{"compound": "Li + Lu system (two neutral atoms in free space)", "system": "lowest electronic state found, positive if the Lu end is positive", "method": "scalar-relativistic r2SCAN", "dipole moment (0.125 Å apart) [D]": -0.34, "dipole moment (0.15 Å apart) [D]": 0.23, "dipole moment (0.2 Å apart) [D]": 0.15, "dipole moment (0.25 Å apart) [D]": 0.19, "dipole moment (0.3 Å apart) [D]": 0.29, "dipole moment (0.35 Å apart) [D]": 0.40}
{"compound": "CH3CNCH3 adsorbed on Sc/Si-terminated ScSi(010) (axes c < a < b)", "method": "rev-vdW-DF2", "remark": "this method missed its lab check; the program warned about an electronic state", "formation energy (against CH4(g), NH3(g) and H2(g)) [eV]": 2.27}
{"compound": "a-InGaZnO₄ (cooling rate 270 K/ps)", "system": "Ga atom (bonded to 4 O and 1 H; to 4 O without the defect; 2.15 Å from the defect) at interstitial H (charge -1; as H on metal; nearest metals Ga at 1.6 Å, Ga at 2.2 Å, In at 2.2 Å, Ga at 2.8 Å and Zn at 3.0 Å)", "method": "r2SCAN meta-GGA", "remark": "not checked against measurements; a learned potential made the glass; usually not the lowest form at this charge; without the cell's charged background, about 0.2 eV higher per unit of positive charge; with the core hole its sign may differ", "initial-state Ga 1s binding-energy shift (relative to its element's mean in the defect-free film) [eV]": -0.12, "initial-state Ga 1s binding-energy shift (relative to the same atom without the defect) [eV]": -0.16}
{"compound": "Pd adatom on a free-standing 1H-MoTe₂ monolayer containing a single top-layer Te vacancy", "system": "where it lands from above", "method": "r2SCAN+rVV10", "remark": "this method missed its lab check", "height above the sheet's mid-plane [Å]": 1.67}
{"compound": "EtCOOH adsorbed on Si(100)-(2×1), with one Cl on each dimer atom", "system": "coverage 0.85 per nm², intact", "method": "r2SCAN+rVV10", "remark": "not checked against measurements; at best metastable, as a reacted form is lower in r2SCAN+rVV10", "adsorption energy (negative if bound) [eV]": -0.31}
{"compound": "SrRh2Ge2", "space_group": "I4/mmm", "system": "r2SCAN structure", "method": "LAK", "mean Fermi velocity [×10⁵ m/s]": 7.21}
{"compound": "wurtzite AlN with a Sc cation site fraction of 41.7% and every dopant column along c fully occupied", "system": "stress-free, Al28Sc20N48 cell, single domain", "method": "r2SCAN+rVV10", "elastic constant C11 [GPa]": 302, "elastic constant C12 [GPa]": 158, "elastic constant C13 [GPa]": 136, "elastic constant C33 [GPa]": 181, "elastic constant C44 [GPa]": 107}
{"compound": "the coincidence interface of Al-terminated θ-CuAl2(001) with TiN(001)", "system": "matched at 1:4 surface cells, rotated by 0°, TiN strained by 0.3% and 0.3%", "method": "r2SCAN+rVV10", "remark": "the same calculation in r2SCAN missed its lab check; an idealized interface", "work of adhesion [J/m²]": 2.11, "work of separation (each face keeping its interfacial atoms) [J/m²]": 2.11}
{"compound": "the reaction CN* → C* + N* on Rh(111) precovered with 6.0 N per nm²", "system": "1.01 nm² cell", "method": "harmonic transition-state theory on rev-vdW-DF2", "remark": "this method missed its lab check on clean surfaces' barriers; the layer rearranges into a lower form than its reference; the layer has a lower arrangement that the search missed", "log10 of the backward rate constant in s⁻¹ (300 °C, per site at unit coverages)": -0.8}
{"compound": "YTe3", "space_group": "Cmcm", "system": "r2SCAN structure, axes a < c < b", "method": "HSE06 hybrid DFT", "remark": "without dispersion, so weakly bound layers or chains may lie too far apart", "product ρλ of resistivity and mean free path (constant mean free path, along a) [×10⁻¹⁶ Ω m²]": 14.0, "product ρλ of resistivity and mean free path (constant mean free path, along b) [×10⁻¹⁶ Ω m²]": 3620, "product ρλ of resistivity and mean free path (constant mean free path, along c) [×10⁻¹⁶ Ω m²]": 14.0, "product ρλ of resistivity and mean free path (constant mean free path, from the conductivity's mean over directions) [×10⁻¹⁶ Ω m²]": 20.9}
{"compound": "amorphous ZrO₂ on an amorphous Al₂O₃ substrate", "system": "O atom (bonded to 3 Zr at 2.05 to 2.17 Å; 2.3 Å from the defect's centre; 0.8 Å into the amorphous ZrO2 from the interface) at interstitial H (charge -1; 0.1 Å into the amorphous Al2O3 from the interface) in a stack", "method": "r2SCAN ΔSCF on HSE06 geometries", "remark": "atoms' shifts narrowly missed their lab check; one small model of the interface", "core-level O 1s binding-energy shift (relative to the mean line inside the amorphous ZrO2 without the defect) [eV]": -0.14}
{"compound": "baddeleyite-type HfO₂", "system": "Si-for-Hf substitution, charge -1, spin 1/2, about C1 symmetry, nucleus: O with 1 Si at 1.70 Å and 2 Hf at 2.13 Å, 1.7 Å from the atom with the most spin", "method": "HSE06 hybrid DFT", "net p spin on the atom (in its PAW sphere) [electrons]": 0.034}